Simulation summary

Task: estimate the DFT (r2SCAN) result for Au₂Cu (Immm, #71) (lattice parameters set to Au₂Ag values).
Answer: near-Fermi-level density of states (DOS, window half-width ≈ 0.2 eV) 0.289 states/eV per atom and avg. Fermi velocity v_F 11.03 10⁵ m/s